Computed values

MAX-phase V$_2$GaC, Au dopant on a vanadium site, 1/16 substitution by DFT-HSE06 => density of states within about 0.4 eV of the Fermi energy 0.440 states/eV per atom